Computed values

PBE+rVV10L gives Ni2B (dinickel boride) in I4/mcm (remark: doubtful: it includes the strain energy of another functional's geometry) a ΔHf of -0.30 eV atom⁻¹. Measurements on Ni2B (I4/mcm) find a formation enthalpy of -63.8 kJ/mol (tetragonal, 298 K).

LDA predicts that a Ge substitutional on Ga (site 1 of 3) in Ga3Al5N8 in Cm (1 of 6 replaced) (remark: doubtful) has a substitution energy E_sub of 2.77 eV.

PBE gives Na2BiSbSe4 in Imma a mixing enthalpy with respect to Fd-3m NaBiSe2 and Fd-3m NaSbSe2 of 1.138 meV/atom and a directional harmonic mean hole mass ⟨1/mh*⟩⁻¹ of 0.918 m₀.

rSCAN predicts that Y2AsBr3 in P4/mmm has an electronic density of states near the Fermi level (within about 0.4 eV) of 0.210 states/eV per atom.

PBE predicts that a (0001)-oriented slab of In (indium metal) (about 14 Å thick, with germanium in place of the outermost indium) (remark: doubtful) has a mean nearest-neighbour (NN) spacing of 3.030 Å, an out-of-plane distance between the outermost atoms of 9.670 Å and a substituent–host nearest-neighbor distance in the film of 2.976 Å.

r2SCAN gives the GdYGe2 (010) surface in Amm2 (d_slab = 4.3 Å) (remark: doubtful) an electronic density of states near the Fermi level (within about 0.2 eV) of 0.451 states/eV per atom and a DOS spin polarization near EF of 9.37 %.

r2SCAN predicts that the (001) surface of Ni2GeSi in P21/m (17.3 Å film) has a work function Φ of 4.57 eV.

MACE-MPA-0 (machine-learned potential) gives LiCd3 in Pm-3m a bulk modulus B0 of 36 GPa.

BLYP predicts that NaLiNb4O10 in C2/m has an electronic density of states near the Fermi level (within about 0.4 eV) of 0.192 states/eV per atom.

LDA gives a sheet of InTeI a conduction band minimum below the vacuum level of 4.44 eV.

r2SCAN gives the (010) surface of TiSi (titanium monosilicide) in Cmmm (d_slab = 8.4 Å) a surface energy per unit area of 1.19 J/m².

PBE predicts that the NaCrSSe (11-20) surface in R3m (d_slab = 3.7 Å) has a work function Φ of 4.03 eV.

r2SCAN gives a neutral Si-site vacancy in TaSiC2 in P3m1 (36 atoms/cell) an average outward relaxation of the first-neighbor shell around the defect of 0.400 Å and a greatest distance moved by any host atom of 0.418 Å.

LDA gives the (100) surface of PdNiGeSi in Pmn21 (6.9 Å film) a work function Φ of 4.71 eV.

PBE gives a sheet of HfSeTe (under +4.8% of biaxial strain in its plane) (remark: doubtful) a conduction band minimum below the vacuum level of 4.60 eV.

r2SCAN gives W substituting for Mo in Ti3MoCN3 in Amm2 (1 in 4) (remark: doubtful: it includes the strain energy of another functional's geometry) a substitution energy E_sub of 0.35 eV.

PBE+D3(BJ) predicts that a free-standing 2D crystal of 2H-WSSe in P63mc (2-layer) has a mean nearest-neighbour (NN) spacing of 2.454 Å, an out-of-plane distance between the outermost atoms of 9.513 Å and an average layer-to-layer distance of 6.250 Å.

PET-OMAD-S (machine-learned potential) predicts that Ru2AlGe in P4/mmm has an arithmetic mean of the Voigt and Reuss shear moduli of 99.06 GPa, a Hill-averaged Young's modulus of 256.8 GPa, a mixing enthalpy with respect to Pm-3m RuGe and Pm-3m RuAl of -55.38 meV/atom, a Poisson's ratio (Voigt–Reuss–Hill average) of 0.296, a polycrystalline P-wave velocity of 5.999 km/s and a S-wave velocity of the polycrystalline material of 3.227 km/s.

PBEsol gives a sheet of Ta2WS6 in Cm (1 layer) an electronic density of states near the Fermi level (within about 0.2 eV) of 0.527 states/eV per atom.

LDA predicts that NaCl-type gallium mononitride has an optical birefringence (extraordinary minus ordinary) of 0.000.

PBE predicts that HgZnTe2 in P3m1 has a volume per atom of 33.1 A^3/atom.

PBE predicts that the (001) surface of Zr3CN2 in Immm (19.5 Å film) has an electronic density of states near the Fermi level (within about 0.2 eV) of 0.299 states/eV per atom.

MACE-MPA-0+D3(BJ) (machine-learned potential) gives a neutral N vacancy in wurtzite AlN in P63mc (48-atom cell, N-rich) a formation enthalpy of 5.62 eV.

PBEsol predicts that a neutral Li-site vacancy in rock-salt lithium bromide (54-atom supercell, Br-rich conditions) (remark: doubtful: it includes the strain energy of another functional's geometry) has a formation enthalpy of 0.77 eV.